First-principles data

r2SCAN predicts that Fe2Pt2PdMn3 (C2/m) (remark: doubtful: it relaxed to a cell whose proportions differ from the given one's by over 8%) has a volume of 14.5 Å³/atom.
r2SCAN predicts that orthorhombic Pt<sub>3</sub>W<sub>2</sub>ReHf<sub>6</sub> (Cmmm) has a volume of 17.9 Å³/atom.
r2SCAN+D3(BJ)-ATM predicts that tetragonal InIr<sub>2</sub>Zr (I4/mmm) has a volume of 17.0 Å³/atom.
SevenNet-l3i5+D3(BJ) (machine-learned potential) predicts that SrZrAs2O8 (C2/m) has a volume of 15.2 Å³/atom.